PBEsol ΔSCF on r2SCAN+rVV10 geometries predicts that a surface Hf atom (bonded to 7 O and H; 3.7 Å below the adsorbate-free surface's top heavy atom) beside intact adsorbed AlHMe2 on amorphous HfO2 with 6.7 OH groups/nm² (coverage 0.84 per nm²) (remark: its lab check passed, but had no case like this; one small patch, and a learned potential made the glass; less sure for a transition metal in a compound) has a XPS chemical shift of Hf 4f7/2 from the substrate component of 0.28 eV.